According to HISS, a dangling bond on a Ge atom bonded to three O, with H added, near the interface of GeO2 on Ge(111) (z = 5.9 Å into amorphous GeO2, with z = 0 at interface 2) (remark: one site in one model; shallow levels aren't counted; a lower structure may be missing) has a stable charge q for E_V ≤ E_F ≤ E_C of Ge of 0.00 e.